DFT results

alpha-Al2O3 [R-3c], Si on Al's site next to a vacancy of Al, charge -1, spin 1/2, about C1 symmetry, nucleus: O with 4 Al at 1.86 to 2.01 Å, 2.5 Å from the atom with the most spin
functional: DD-PBE0 on HSE06 geometries
isotropic ¹⁷O hyperfine constant A_iso: -16.7 MHz
anisotropic ¹⁷O hyperfine coupling constant b (A∥ = a + 2b): -15.3 MHz
C_Q(¹⁷O): -1.37 MHz
spin-up minus spin-down electron count in the atom's Voronoi cell: 0.084 electrons

bare Mo(110), reaction [C5H7O2]* + Mo(C6H6)2 → [C5H7O2]Mo(C6H6)* + C6H6 at a full inhibitor layer of acetylacetone (enol) (bound by Hacac → C5H7O2* + ½ H2; 3.3 per nm²), 1.54 nm² cell, gas at 10 Pa
functional: transition-state theory on r2SCAN+rVV10
remark: not checked against measurements; from a constrained structure, not a true saddle; the true top may be higher; with estimated vibrations
Arrhenius activation energy of the reaction from the adsorbed state at 250 °C: 1.37 eV
log10 of the first-order pre-exponential factor for reaction of the adsorbed species in s⁻¹ at 250 °C: 11.8
base-10 logarithm of the unimolecular rate constant from the adsorbed state in s⁻¹ at 250 °C: -1.5

molecular H2 at an interstitial site in a-In-Zn-O (In:Zn atomic ratio 2:1), average over void-adjacent sites, E_F = E_C, referenced to gas-phase H2
functional: r²SCAN
remark: a learned potential made the glass; not checked against measurements
formation energy (charge 0, where H2 splits as it settles): -0.18 eV
defect formation energy ΔE_f (charge state 0, H2 not dissociated): 0.25 eV

LaNiSn [#62], crystal structure from r²SCAN, cell edges b, c, a in order of increasing length
functional: r2SCAN + spin-orbit coupling + Boltzmann transport with a constant mean free path
remark: not checked against measurements
transverse ordinary magnetoresistance Δρ/ρ_0 (three-axis mean, B × mean free path = 100 T·nm): 3.0 %
transverse ordinary magnetoresistance Δρ/ρ_0 (three-axis mean, B × mean free path = 1000 T·nm): 67 %
orbital LMR at B × MFP = 100 T nm (mean of three axes): 1.2 %
orbital LMR at B × MFP = 1000 T nm (mean of three axes): 21 %

fragmentation of an isolated BCl2(AsH3) molecule into BCl2⁻ and AsH3 upon electron attachment
functional: B2GP-PLYP-D3(BJ)//ωB97X-D3(BJ)
remark: not checked against measurements
thermodynamic energy threshold E_thr at 0 K: -0.80 eV

fcc Rh, complex of Nb at a substitutional site and a lattice vacancy (NbRh–VRh), in the most stable geometry along its diffusion pathway
functional: RPBE
remark: a rival form or path lies close; the same calculation in PBEsol missed its lab check
minimum principal component of the elastic dipole tensor (positive = expansive): -4.0 eV
middle principal value of the elastic dipole tensor P_ij (positive = expands the crystal): -1.9 eV
largest principal value of the elastic dipole tensor (positive for lattice expansion): -1.8 eV

a Si dangling bond (backed by three Si) near the interface of HfSiO4 on Si(001), 0.6 Å into the Si from interface 1, the upper (001) face of Si against HfSiO4, total charge 0, reaction: Si• + H2O → Si-OH + H
functional: r2SCAN+rVV10
remark: one path at one site in one model; the released atom ends up bonded, not free; an end point may not be fully relaxed; more than one step, with one saddle converged; not checked against measurements
relative energy of the transition state (zero: separated neutral dangling bond and H2O gas molecule): 0.34 eV

gas-phase reaction CH3NCNCH3 → CH3NC + CH3N
functional: rev-vdW-DF2//PBE0-D3(BJ)
remark: not checked against measurements
reaction enthalpy at 298 K: 357.2 kJ mol⁻¹